Simulation summary

crystal & symmetry & system & method & remark & computed band gap [eV] \\
\hline
ordered Mg$_{0.25}$Cd$_{0.75}$O & P-43m, no. 215 & -1.5% uniaxial strain along [110] & HSE12 & - & 2.2 \\
Sr$_{2}$Fe$_{2}$OSe$_{2}$F$_{2}$ & I4/mmm, no. 139 & at 4 GPa & HSE06 & doubtful & 1.5 \\